crystal; symmetry; case; method; remark; result
β-Si3N4; -; Si-site Sc, charge state -1, free-carrier scattering neglected, defect concentration 1 × 10²⁰ cm⁻³; PBEsol (partly with r²SCAN force constants) + T-matrix and Boltzmann transport; "the same calculation in r2SCAN missed its lab check on dopants that give free carriers; this method makes the pure crystal's conductivity far too high"; "mean phonon-defect scattering rate from the mass change alone (2 THz) 0.060 ns⁻¹; mean phonon-defect scattering rate from the mass change alone (3 THz) 0.40 ns⁻¹; mean phonon-defect scattering rate from the mass change alone (4 THz) 1.1 ns⁻¹; mean phonon-defect scattering rate from the mass change alone (6 THz) 9.9 ns⁻¹; mean phonon-defect scattering rate from the mass change alone (8 THz) 18 ns⁻¹; mean phonon-defect scattering rate from the mass change alone (12 THz) 19 ns⁻¹"
zincblende Ge0.5Si0.5; F-43m; Ge-site Nb, ordered structure, charge state +1, off-center Nb, free-carrier scattering neglected, defect concentration 1 × 10²⁰ cm⁻³; r²SCAN + T-matrix and Boltzmann transport; "this method missed its lab check on dopants that give free carriers; the real, disordered material conducts heat much less well"; "mean phonon-defect scattering rate from the mass change alone (0.5 THz) 0.00077 ns⁻¹; mean phonon-defect scattering rate from the mass change alone (1 THz) 0.014 ns⁻¹; mean phonon-defect scattering rate from the mass change alone (1.5 THz) 0.087 ns⁻¹; mean phonon-defect scattering rate from the mass change alone (2 THz) 0.43 ns⁻¹; mean phonon-defect scattering rate from the mass change alone (3 THz) 6.8 ns⁻¹; mean phonon-defect scattering rate from the mass change alone (4 THz) 5.6 ns⁻¹"
bixbyite In2O3; Ia-3; In-site Be, In site symmetry C2, defect charge -1, Be off-site, excl. free-carrier scattering, N_def = 1e20 cm^-3; HSE06 (partly with r²SCAN force constants) + T-matrix and Boltzmann transport; the same calculation in r2SCAN missed its lab check on dopants that give free carriers; "mean phonon-defect scattering rate from the mass change alone (0.5 THz) 0.012 ns⁻¹; mean phonon-defect scattering rate from the mass change alone (1 THz) 0.18 ns⁻¹; mean phonon-defect scattering rate from the mass change alone (1.5 THz) 0.83 ns⁻¹; mean phonon-defect scattering rate from the mass change alone (2 THz) 2.4 ns⁻¹; mean phonon-defect scattering rate from the mass change alone (3 THz) 11 ns⁻¹; mean phonon-defect scattering rate from the mass change alone (4 THz) 35 ns⁻¹"
diamond (C); -; substitutional Rh atom, charge state +1, free-carrier scattering neglected, defect concentration 1 × 10²⁰ cm⁻³; PBEsol (partly with r²SCAN force constants) + T-matrix and Boltzmann transport; "the same calculation in r2SCAN missed its lab check on dopants that give free carriers; from a small supercell, whose images affect the defect strongly"; "mean phonon-defect scattering rate from the mass change alone (4 THz) 4.4 ns⁻¹; mean phonon-defect scattering rate from the mass change alone (6 THz) 63 ns⁻¹; mean phonon-defect scattering rate from the mass change alone (8 THz) 810 ns⁻¹; mean phonon-defect scattering rate from the mass change alone (12 THz) 110 ns⁻¹; mean phonon-defect scattering rate from the mass change alone (16 THz) 62 ns⁻¹; mean phonon-defect scattering rate from the mass change alone (24 THz) 80 ns⁻¹"
β-Ga2O3; -; Ga-site Ta, 1×10²⁰ defects per cm³ on octahedral gallium sites, each of charge +2, ignoring scattering by free electrons and holes; PBEsol (partly with r²SCAN force constants) + T-matrix and Boltzmann transport; "the same calculation in r2SCAN missed its lab check on dopants that give free carriers; the longest shear waves are probably too slow"; mean phonon-defect scattering rate from the mass change alone (1 THz) 0.28 ns⁻¹
zincblende AlP; -; Al-site Ta, neutral defect with 2 unpaired electrons, concentration 1 × 10²⁰ cm⁻³; PBEsol (partly with r²SCAN force constants) + T-matrix and Boltzmann transport; "the same calculation in r2SCAN missed its lab check; leaves out scattering by the defect's spin or reorientation"; "mean phonon-defect scattering rate from the mass change alone (1 THz) 2.1 ns⁻¹; mean phonon-defect scattering rate from the mass change alone (1.5 THz) 29 ns⁻¹; mean phonon-defect scattering rate from the mass change alone (2 THz) 430 ns⁻¹; mean phonon-defect scattering rate from the mass change alone (3 THz) 70 ns⁻¹; mean phonon-defect scattering rate from the mass change alone (4 THz) 48 ns⁻¹; mean phonon-defect scattering rate from the mass change alone (6 THz) 46 ns⁻¹"
corundum (Al2O3); -; Al-site Zn, charge state -1, free-carrier scattering neglected, defect concentration 1 × 10²⁰ cm⁻³; r²SCAN + T-matrix and Boltzmann transport; this method missed its lab check on dopants that give free carriers; "mean phonon-defect scattering rate from the mass change alone (2 THz) 0.16 ns⁻¹; mean phonon-defect scattering rate from the mass change alone (3 THz) 1.1 ns⁻¹; mean phonon-defect scattering rate from the mass change alone (4 THz) 5.0 ns⁻¹; mean phonon-defect scattering rate from the mass change alone (6 THz) 92 ns⁻¹; mean phonon-defect scattering rate from the mass change alone (8 THz) 85 ns⁻¹; mean phonon-defect scattering rate from the mass change alone (12 THz) 38 ns⁻¹"
zinc-blende GaAs; F-43m; Ba on Ga's site, charge -1, Ba relaxed off the site, no free-carrier scattering, 1e20 defects/cm³; HSE06 (partly with r²SCAN force constants) + T-matrix and Boltzmann transport; "the same calculation in r2SCAN missed its lab check on dopants that give free carriers; from a small supercell, whose images affect the defect strongly; rough, as an atom is too loosely held to be harmonic"; "mean phonon-defect scattering rate from the mass change alone (0.5 THz) 0.010 ns⁻¹; mean phonon-defect scattering rate from the mass change alone (1 THz) 0.24 ns⁻¹; mean phonon-defect scattering rate from the mass change alone (1.5 THz) 2.8 ns⁻¹; mean phonon-defect scattering rate from the mass change alone (2 THz) 29 ns⁻¹; mean phonon-defect scattering rate from the mass change alone (3 THz) 15 ns⁻¹; mean phonon-defect scattering rate from the mass change alone (4 THz) 3.4 ns⁻¹"